Task: estimate the CHGNet 0.3.0 (machine-learned potential) result for hexagonal GaI3O9 (No. 173) (+1.2% biaxial strain in the (0001) plane).
Answer: energy relative to the unstrained cell 0.722 meV/atom and mean in-plane stress, positive in tension 0.646 GPa

Task: estimate the MACE-MPA-0 (machine-learned potential) result for rhombohedral Ti3Zr2N5 (No. 166) (+1.5% biaxial strain in the (0001) plane).
Answer: energy relative to the unstrained cell 6.049 meV/atom and mean in-plane stress, positive in tension 6.027 GPa

Task: estimate the PBEsol result for Pb3Si5 (Pmm2) (+2% biaxial strain in the (001) plane) (remark: doubtful).
Answer: energy relative to the unstrained cell 3.784 meV/atom

Task: estimate the PET-OMat-S (machine-learned potential) result for monoclinic Al2GaInP4 (No. 8) (-1.5% biaxial strain in the (001) plane).
Answer: energy relative to the unstrained cell 4.094 meV/atom and mean in-plane stress, positive in tension -2.042 GPa

Q: What does GFN1-xTB (tight binding) give for Al6As5Sb (P3m1) (+0.5% biaxial strain in the (0001) plane)?
A: The energy relative to the unstrained cell is 0.415 meV/atom and the mean in-plane stress, positive in tension is 0.606 GPa.

Task: estimate the PET-OMat-S (machine-learned potential) result for tetragonal GeSiO4 (No. 82) (-1.5% biaxial strain in the (110) plane).
Answer: energy relative to the unstrained cell 1.656 meV/atom and mean in-plane stress, positive in tension -1.106 GPa

Task: estimate the LDA result for trigonal MoSSe (No. 164) (+3% uniaxial strain along [0001]).
Answer: energy relative to the unstrained cell 1.699 meV/atom and uniaxial stress, positive in tension 1.171 GPa

Q: What does PBEsol give for cubic MoBaO3 (+1% biaxial strain in the (110) plane)?
A: The energy relative to the unstrained cell is 2.489 meV/atom and the mean in-plane stress, positive in tension is 3.238 GPa.

Q: What does PBE+D3(BJ) give for monoclinic W3S5Se (No. 8) (+1% biaxial strain in the (001) plane)?
A: The energy relative to the unstrained cell is 3.119 meV/atom and the mean in-plane stress, positive in tension is 2.762 GPa.

Task: estimate the MACE-MPA-0 (machine-learned potential) result for C40 NbSi2 (-1.2% biaxial strain in the (0001) plane).
Answer: energy relative to the unstrained cell 5.246 meV/atom and mean in-plane stress, positive in tension -4.847 GPa

Q: What does PBEsol give for Pb4S3Se (R-3m) (-1% biaxial strain in the (0001) plane)?
A: The energy relative to the unstrained cell is 1.384 meV/atom and the mean in-plane stress, positive in tension is -0.799 GPa.

Q: What does PBE give for AlBN2 (P3m1) (-2.4% biaxial strain in the (0001) plane)?
A: The energy relative to the unstrained cell is 17.22 meV/atom and the mean in-plane stress, positive in tension is -14.27 GPa.

Task: estimate the PET-MAD-S 1.6 (machine-learned potential) result for rhombohedral Fe2S3 (No. 167) (-1.5% uniaxial strain along [0001]).
Answer: energy relative to the unstrained cell 0.991 meV/atom and uniaxial stress, positive in tension -1.543 GPa

Q: What does rigid-ion Morse (force field) give for orthorhombic GeSi2O6 (No. 21) (+3.6% biaxial strain in the (100) plane, other dimensions held)?
A: The energy relative to the unstrained cell is 33.48 meV/atom and the mean in-plane stress, positive in tension is 9.422 GPa.

Task: estimate the vdW-DF2 result for 2H-WTe2 (No. 194) (-4.5% biaxial strain in the (0001) plane).
Answer: energy relative to the unstrained cell 51.59 meV/atom and mean in-plane stress, positive in tension -6.645 GPa

Task: estimate the optB88-vdW result for monoclinic Ge4SSeTe2 (No. 6) (-1.6% biaxial strain in the (001) plane).
Answer: energy relative to the unstrained cell 3.930 meV/atom and mean in-plane stress, positive in tension -1.467 GPa